First-principles data

- Rb2TiBr6 in I4/m, on the lattice of Rb2ZrBr6: LDA calculated smallest direct gap 1.296 eV
- HKSn in Ama2, no. 40, (001)-plane biaxial strain: -1%: PET-OMAD-S (machine-learned potential) lowest optical phonon at the zone centre (negative if imaginary) 51.38 cm⁻¹